DFT results

Ag₃Al₄ (No. 139), B-for-Al substitution (next to 4 Ag and 8 Al), 1 in 20
functional: r2SCAN
lattice constant a: 2.866 angstrom
lattice constant c: 28.15 angstrom
average distance from the impurity site to the 12 nearest atoms: 2.958 angstrom
per-atom volume change ΔV/V0: 0.570 %

CuO₂Sn (No. 99)
functional: PBE+D3(BJ)
lattice constant a: 3.858 angstrom
lattice constant c: 4.044 angstrom
theoretical density: 5.909 g/cc
average nearest-neighbour interatomic distance: 2.035 angstrom
mean interlayer distance: 4.044 angstrom